DFT results

## gaseous Hf(MeCp)2, name: bis(methylcyclopentadienyl)hafnium
ωB97M-V//ωB97X-D3(BJ) results
remark: not checked against measurements; more diffuse functions might bind the anion more
anion vertical electron detachment energy (VEDE): 0.06 eV